Compound	Space group	System	Functional	Remark	Result
gaseous AlMe(OH)2	-	name: dihydroxo(methyl)aluminium	r2SCAN-D4//ωB97X-D3(BJ)	not checked against measurements; the ion is at best metastable	adiabatic electron affinity 0.05 eV; anion vertical detachment energy 0.79 eV
gaseous SiFCl	-	name: chlorofluorosilylene	PBE0-D3(BJ)//ωB97X-D3(BJ)	-	vertical ionization energy 10.39 eV; adiabatic ionization energy 9.96 eV
CH3C(C)CHC(C)CH3 adsorbed on Ru(0001) precovered with 9.8 O per nm²	-	1.02 nm² cell	RPBE//rev-vdW-DF2	the same calculation in rev-vdW-DF2 missed its lab check on clean surfaces	formation energy (against CH4(g) and H2(g)) 8.51 eV; change in adsorption energy from the clean surface (positive if weaker) 1.37 eV
hydrogen-covered germanium (001) 2×1 surface	-	reaction SiCl2(g) + H* → SiHCl2* (insertion in a surface bond) at a surface Ge atom, 2.56 nm² cell	transition-state theory on ωB97M-V//r2SCAN+rVV10	not checked against measurements	log10 of the rate of crossing the barrier in s⁻¹ (from the gas at 1 Torr, per free site, 300 °C) -1.4; log10 of the rate of crossing the barrier in s⁻¹ (from the gas at 1 Torr, per free site, 400 °C) -1.0; log10 of the rate of crossing the barrier in s⁻¹ (from the gas at 1 Torr, per free site, 500 °C) -0.6; log10 of the rate constant of crossing the barrier in s⁻¹ (from the adsorbed state, 300 °C) 5.4; log10 of the rate constant of crossing the barrier in s⁻¹ (from the adsorbed state, 400 °C) 6.5; log10 of the rate constant of crossing the barrier in s⁻¹ (from the adsorbed state, 500 °C) 7.3
amorphous HfO2 with 6.7 OH per nm²	-	reaction HfCl4 → HfCl3* + Cl* at a full inhibitor layer of bis(dimethylamino)dimethylsilane (bound by SiMe2(NMe2)2 + H* → SiC4H12N* + C2H7N; 1.7 per nm²), less one molecule per cell,, 1.19 nm² cell	r2SCAN+rVV10	one patch of a glass that a learned potential made	reacting Hf-O distance at the transition state 3.07 Å; reacting Cl-Hf distance at the transition state (shorter of two) 2.61 Å; reacting Cl-Hf distance at the transition state (longer of two) 3.43 Å
second transition state in the aqueous cleavage of the Si-N bond of Si(OH)3-NH2 (a cluster model of silicon nitride) by acid hydrolysis with H3O⁺	-	1 further explicit water, etchant at 1 mol/L, associative path; at this point: Si-N breaks and H transfer	B3LYP-D4/C-PCM	-	Si-N distance (bond to the leaving group) 3.054 Å; magnitude of the imaginary frequency 114 cm-1
rearranged form of amorphous SiO2 with F	-	recoil ejection of O from the surface, kick along the outward normal to the O atom, which has 2 O-Si bonds to the surface and lies 0.80 Å below the highest atom, 1.45 nm² cell at 0 K	r2SCAN molecular dynamics	not checked against measurements; a learned potential made the glass	threshold recoil energy 10.9 eV; ratio of the threshold recoil energy to the frozen-atom removal energy 1.15
iridium (Ir)	Fm3̄m	N_i-O_Ir defect pair (O off-center), 108-site supercell, 2.27 Å apart, sharing no host neighbours, N beside 3 Ir, O beside 3 Ir	r²SCAN	not checked against measurements; may include binding to the vacancy beside O; the interaction reaches far, so further shells and periodic images may matter	binding energy (positive if they attract) 0.783 eV
TiN(100) (clean surface)	-	reaction [C2H3O2]* + WCl5 → Cl* + [C2H3O2]WCl4* at a full inhibitor layer of acetic acid (bound by AcOH → C2H3O2* + ½ H2; 5.6 per nm²), 1.78 nm² cell	rev-vdW-DF2//r2SCAN+rVV10	not checked against measurements; in the adsorbed product the ligand only bridges to the surface	reaction energy (from the separated reactants to the adsorbed products) -0.40 eV
beta-Si3N4	P63/m	interstitial C, net spin 1 μB at charge +1 and 2 μB at charge 0, in a metastable form at charge 0	DD-r2SCAN	a lower electronic state was found; such values missed their lab check	vertical emission energy if radiative (electron capture at charge +1) 0.51 eV; vertical photoionization energy (electron release from charge 0) 4.93 eV; vertical emission energy if radiative (hole capture at charge 0) 2.02 eV; vertical photoionization energy (hole release from charge +1) 6.44 eV
tetragonal (P42/nmc) HfO₂ co-doped with 3.12 at.% Gd and 3.12 at.% Nb (cation basis)	-	stress-free, one quasi-random Hf30GdNbO64 cell	DFT-LDA	the same calculation in r2SCAN+rVV10 missed its lab check	mean static permittivity (at fixed strain) 53.7; lowest principal static permittivity (at fixed strain) 19.3; middle principal static permittivity (at fixed strain) 66.1; highest principal static permittivity (at fixed strain) 75.9
fluorinated β-Ga2O3(010), with 11.6 F per nm²	-	ligand transfer F* + TiCl4 → Cl* + TiFCl3, which hands Cl to a top Ga atom (originally bonded to 3 F and 2 O; already with 1 Cl in place of as many F), 1.37 nm² cell	HSE06-D3(BJ)//r2SCAN+rVV10	r2SCAN+rVV10 missed its lab check on barriers; a higher saddle may lie on the way; a lower path may exist; the ligand ends on another atom; the surface is metastable, as it has a lower form	overall barrier (largest rise from any state to a later one, desorption included) 0.77 eV